Simulation summary

brownmillerite-type In2O5Sr2 by optB88-vdW (remark: doubtful: it includes the strain energy of another functional's geometry) -> formation enthalpy -2.42 eV per atom
SbVP2I2 (P-6m2) by PBE+D3(BJ) -> formation enthalpy -0.16 eV per atom
Ge2Pd (No. 64) by MACE-MPA-0 (machine-learned potential) -> formation enthalpy -0.23 eV per atom
C3GeMo3Sn (No. 156) by PBE -> formation enthalpy 0.54 eV per atom